Computed values

Within LC-ωPBE-D3(BJ)/SMD//B3LYP-D4, the aqueous cleavage of the P-O bond of PO(OH)2-OPO(OH)2 (a cluster model of phosphosilicate glass) by F⁻ (3 further explicit waters, etchant at 1 mol/L, associative path) (remark: this method missed its lab check) is found to have a Gibbs free energy of association of the separated reactants into the reactant complex at 25 °C of -56.7 kJ/mol. The etch step (*O)2SnF2 + HF(g) + H2O(g) → (*O)SnF3···*OH + H2O(g) (HF adding across the Sn-O back bond, with H2O as the proton's relay; once the site has reacted with 1 HF; Sn in place of the reacting Si atom; the site also has a dative bond to *OH) on α-cristobalite SiO₂(101) at a single-silanol coverage of 4.9 groups/nm² (cell area 1.63 nm²) was studied in r2SCAN+rVV10 (remark: the saddle covers only a later part of the step), where its vibrational zero-point correction to ΔE‡ with respect to the pre-reaction adsorption complex equals -0.06 eV. Within RPBE//rev-vdW-DF2, the reaction CH3CH* → CH2CH* + H* on Hf/N-terminated HfN(100) (remark: not checked against measurements) is found to have a reaction energy for separately adsorbed reactants and products of -0.17 eV. Within LAK ΔSCF on r2SCAN geometries, an In atom (neighbours O at 2.13, 2.14, 2.14, 2.23 and 2.27 Å; nearest metal Ga at 3.02 Å; 2.33 Å from the defect) at an O vacancy (charge +2; the missing O was bonded to 2 In and 1 Ga; nearest metals In at 2.3 Å, Ga at 2.6 Å, In at 2.8 Å, Zn at 3.0 Å and In at 3.8 Å) in a-InGaZnO (In:Ga:Zn = 4:1:1) (remark: not checked against measurements; a learned potential made the glass; without the cell's charged background, about 0.2 eV higher per unit of positive charge) is found to have an In 3d core-level binding energy shift relative to the In average in the defect-free film of 0.90 eV. the surface reaction (CH₃)₂NNH₂_ads → N(CH₃)₂_ads + NH₂_ads on Ru(0001) with a Cl precoverage of 5.9 × 10¹⁴ atoms/cm² (supercell area of 1.02 nm²) was studied in rev-vdW-DF2 (remark: this method missed its lab check on clean surfaces' barriers), where its forward activation barrier from the adsorbed reactant equals 0.59 eV and its transition-state energy relative to that on the clean surface, both referenced to the gas phase equals 0.65 eV. Within PBEsol ΔSCF on HSE06 geometries, a Si atom (bonded to 3 O at 1.64 Å and 1 Si at 2.50 Å; 1.3 Å from the defect's centre; 1.9 Å into the amorphous SiO2 from the interface) at an O vacancy (charge 0; 2.9 Å into the amorphous SiO2 from the interface) in a stack of a-Al₂O₃ on a-SiO₂ (remark: atoms' shifts narrowly missed their lab check; one small model of the interface; the frozen core made Si's shifts 12% too large in test molecules) is found to have an EB(Si 2p, with defect) − EB(Si 2p, same atom without defect) of -0.27 eV, a Si 2p ΔBE, initial-state part (with defect minus without, same atom) of 0.25 eV and a core-hole screening contribution to the Si 2p shift with respect to the same atom in the absence of the defect of -0.52 eV. Within HSE06 on r2SCAN geometries, Cl_S-doped wurtzite CdS (P63mc, 2.78% of S sites, 5.5×10²⁰ cm⁻³) (without spin-orbit coupling, r2SCAN+rVV10 cell size and shape kept as before doping, periodically spaced neutral dopants) (remark: not checked against measurements) is found to have a ratio of free-electron concentration to dopant concentration of 1 and a theoretical Eg (undoped host) of 2.215 eV. Within r2SCAN+rVV10 on rescaled rev-vdW-DF2 geometries, interstitial F just below the surface of Mo/Si-terminated tetragonal MoSi₂(110) (fluorine overlayer of 9.3 atoms/nm² (5 per cell), most loosely bound atom at its most stable interstitial site 2.15–4.3 Å deep, others left adsorbed) (remark: the same calculation in rev-vdW-DF2 missed its lab check on pure metals; metastable, as a structure with a displaced host atom lies lower; reference state: metastable, as a structure with a displaced host atom lies lower) is found to have an energy relative to the adsorbed state F* of 4.88 eV. Within DFT (r2SCAN), an O atom (bonded to 2 In, 1 Ga and 1 Zn; 2.54 Å from the defect) at an O vacancy with one H 2.2 Å away (charge -1; as H on metal; the missing O was bonded to 2 In and 1 Zn; the metals nearest to the vacant site are In at 1.6 Å, Zn at 1.7 Å, In at 2.4 Å, Ga at 3.3 Å and In at 3.5 Å) in a-InGaZnO (In:Ga:Zn = 3:1:1) (remark: such values missed their lab check; a learned potential made the glass; it may ionize in a larger cell; metals trap two of the electrons, and in HSE06 such forms are almost never as stable as charge +1) is found to have a ¹⁷O quadrupole coupling constant (C_Q) of -3.35 MHz and an EFG tensor asymmetry of 0.53. As_Ga in gallium monophosphide (GaP) (charge -1, spin 1/2, about C3v symmetry, nucleus: P with 4 Ga at 2.36 to 2.37 Å, 3.68 Å from the atom with the most spin, mean of 3 alike) was studied in DD-PBE0 on HSE06 geometries (remark: a mean over unlike nuclei or directions), where its ∫(ρ↑ − ρ↓) dV over the atom's Voronoi cell equals 0.006 electrons. Within LAK on r2SCAN geometries, an O atom (bonded to 2 In and 1 Zn; 2.14 Å from the defect) at interstitial H (charge -1; as a hydroxyl; nearest metals Zn at 2.6 Å, In at 2.8 Å, Ga at 2.8 Å, In at 2.8 Å and Zn at 2.9 Å) in amorphous In-Ga-Zn oxide (In:Ga:Zn = 3:1:2) (remark: such values missed their lab check; a learned potential made the glass; it may ionize in a larger cell; metals trap two of the electrons, and in HSE06 such forms are almost never as stable as charge +1) is found to have a ¹⁷O quadrupole coupling constant (C_Q) of 4.08 MHz. Within LAK on r2SCAN geometries, an O atom (bonded to 2 Ga and 1 Zn; 2.69 Å from the defect) at an O vacancy holding one H (charge -1; as H on metal; the missing O was bonded to 2 Ga and 1 Zn; nearest metals Ga at 1.6 Å, Ga at 1.6 Å, Zn at 2.3 Å, Ga at 2.9 Å and Ga at 3.1 Å) in amorphous Ga-Zn oxide (Ga:Zn = 5:1) (remark: such values missed their lab check; a learned potential made the glass; metals trap two of the electrons) is found to have a ¹⁷O quadrupole coupling constant (C_Q) of 5.32 MHz. Within one-shot HSE06 on r2SCAN+rVV10 orbitals and geometries, a free-standing (-111) film of 6 cation layers cut from monoclinic (P21/c) ZrO2 (with 2 H2O taken up on each face, doped with 2 Gd for Zr and 1 O vacancy per 44 Å² cell, dopants in the middle layers) (remark: not checked against measurements) is found to have an E_sol vs. Gd₂O₃ (bixbyite, consumed) and ZrO₂ (monoclinic, released) of 0.676 eV per Gd. The band of the symmetric Ti-O stretch of O bonded to three Ti (mixed with the symmetric Ti-O stretch of OH bonded to three Ti; the higher in wavenumber of 2 such; one mode per cell) on TiN(111), with a full layer of O in the places of the next N, and H on one O in three (0.9 nm² cell) was studied in rev-vdW-DF2 (remark: an idealized termination), where its bond length averaged over the stretching bonds equals 1.976 Å. An O atom (bonded to 3 In; 3.88 Å from the defect) at an O vacancy holding one H (charge -1; as H on metal; the missing O was bonded to 4 In; nearest metals In at 1.7 Å, In at 1.9 Å, In at 2.6 Å, In at 2.6 Å and In at 4.0 Å) in amorphous In-Ga-Zn oxide (In:Ga:Zn = 10:1:1) was studied in HSE06 on r2SCAN geometries (remark: such values missed their lab check; a learned potential made the glass; it may ionize in a larger cell; metals trap two of the electrons, and in HSE06 such forms are almost never as stable as charge +1), where its ¹⁷O quadrupole coupling constant (C_Q) equals 3.89 MHz. orthorhombic antipolar Hf₀.₅Zr₀.₅O₂ (space group No. 61, Pbca) containing barium on 3.12% of its cation sites and charge-balancing oxygen vacancies on 1.56% of its O sites (coherent with the (111) plane of the polar phase at +1% biaxial strain, in its own most stable orientation, one SQS supercell (Zr₁₆Hf₁₅BaO₆₃)) was studied in HSE06 on r2SCAN+rVV10 geometries (remark: not checked against measurements), where its shift of the highest occupied level from its position in the polar Pca2_1 film, using anion alignment equals -0.07 eV and its conduction band minimum relative to that of the polar Pca21 film (aligned at the anions) equals 0.01 eV. The recoil ejection of Cl from the surface of clean Ge(100)-p(2×2) (buckled dimers) + 4.7 HCl/nm² (Cl recoil perpendicular to and away from the surface, outermost site, 1 Cl–Ge surface bond, cell area 1.28 nm², 0 K) was studied in r2SCAN molecular dynamics (remark: this method missed its lab check on differences between elements' cohesive energies), where its energy threshold for recoil-induced ejection (E_thr) equals 4.06 eV and its threshold recoil energy normalized to the frozen-atom removal energy equals 1.10. Within r2SCAN+rVV10//rev-vdW-DF2, the splitting of surface-bound Si₃H₈ into adsorbed SiH₃SiH₂SiH₂ and one hydrogen adatom on the silicon-terminated (101̄2) face of NbSi₂ precovered with 6.5 bromine atoms per square nanometer (supercell area of 1.53 nm²) (remark: the same calculation in rev-vdW-DF2 missed its lab check on clean surfaces' barriers; the surface itself rearranges; an adsorbed state may be short-lived; the layer rearranges into a higher form than its reference, and a lower one may exist; the barrier may be far too high, as the top wasn't joined to the reactant; getting through the layer probably has a higher barrier; no saddle, as the path falls straight to the products) is found to have a barrier along the proposed path, relative to the adsorbed reactant of 0.53 eV and an energy of the highest point on the proposed reaction path with respect to the isolated adsorbed products of 0.85 eV. An O atom (bonded to 2 In and 2 Ga; 2.77 Å from the defect) at interstitial H (charge -1; as a hydroxyl; nearest metals Zn at 2.5 Å, In at 2.6 Å, In at 2.7 Å, In at 2.7 Å and In at 2.7 Å) in amorphous InGaZnO₄ generated with a cooling rate of 3 K/ps was studied in DFT (r2SCAN) (remark: such values missed their lab check; a learned potential made the glass; metals trap two of the electrons, and in HSE06 such forms are almost never as stable as charge +1; includes a lasting rearrangement of the glass), where its ¹⁷O quadrupole coupling constant (C_Q) equals -1.63 MHz and its EFG tensor asymmetry equals 0.26. Within PBEsol ΔSCF on r2SCAN+rVV10 geometries, a Si atom (bonded to 3 H and N; one of 2 alike) of intact adsorbed trisilylamine on hydroxylated anatase TiO2(001), with 4.7 terminal OH per nm² (coverage 0.78 per nm²) (remark: its lab check passed, but had no case like this; the real surface's full reconstruction is left out) is found to have an EB(Si 2p3/2) (adsorbate-free surface E_vac = 0, calibrated to one experimental line) of 106.34 eV. The Ta_Hf–Y_Zr center in hafnium zirconate (HfZrO₄) in Pc, no. 7 (polar orthorhombic phase, Hf and Zr in alternate (001) planes, charge -1, spin 1/2, about C1 symmetry, nucleus: Hf with 7 O at 2.05 to 2.28 Å, 3.79 Å from the atom with the most spin) was studied in DD-PBE0 on HSE06 geometries (remark: hardly checked against measurements for such a metal; the isotropic part lacks core polarization), where its isotropic component of the ¹⁷⁷Hf hyperfine tensor equals 3.22 MHz and its ¹⁷⁷Hf anisotropic hyperfine parameter b (A∥ = a + 2b) equals 0.42 MHz. Within harmonic transition-state theory on RPBE//rev-vdW-DF2, the reaction Rh(CH2CHCHCH2)(Cp)* → Rh(CH2CHCCH2)(Cp)* + H* on Rh(211) precovered with 7.9 NH per nm² (1.78 nm² cell) (remark: may be too fast, as any rise to the separated fragments isn't counted) is found to have a log10(sr) at 300 °C, with sr the reactive sticking coefficient without blocking by the layer of -27.8. Within r2SCAN with a full core hole, an O atom (neighbours Ga at 1.85 Å (which has 4 O), Ga at 2.08 Å (5 O), In at 2.12 Å (5 O); 2.16 Å from the defect) at an O vacancy (charge +2; the missing O was bonded to 1 In and 3 Ga; nearest metals In at 2.0 Å, Ga at 2.3 Å, Ga at 2.3 Å, Ga at 2.6 Å and Ga at 3.4 Å) in a-InGaZnO (In:Ga:Zn = 1:2:1) (broadening width 1 eV, energies corrected to reproduce the experimental peak in ZnO) (remark: such values missed their lab check; a learned potential made the glass; includes a lasting rearrangement of the glass) is found to have an O K-edge onset energy (σ = 0.25 Mb) of 531.53 eV, a center of mass of the O K-edge XAS spectrum between 528 and 548 eV of 538.44 eV, a photon energy of the 1st of 3 absorption maxima at the oxygen K edge of 534.3 eV, an energy of the 2nd of 3 maxima in the oxygen K-edge X-ray absorption spectrum of 537.6 eV and a photon energy at the 3rd of 3 O K-edge absorption maxima of 546.7 eV. a free-standing (001) slab of polar orthorhombic (Pca21) ZrO₂ with 6 cation layers (polar axis [001], (1×2) surface cell of 53 Å² with 2 × (OH⁻ adsorbed on the P+ surface, H⁺ on the P− surface) and 2 Dy_Zr + 1 V_O, dopants at the slab center) was studied in one-shot HSE06 on r2SCAN+rVV10 orbitals and geometries (remark: not checked against measurements; the doped film is only metastable; includes a rearrangement of a face), where its energy of solution per Dy ion, bixbyite Dy₂O₃ taken up, monoclinic ZrO₂ given off equals -0.153 eV per Dy.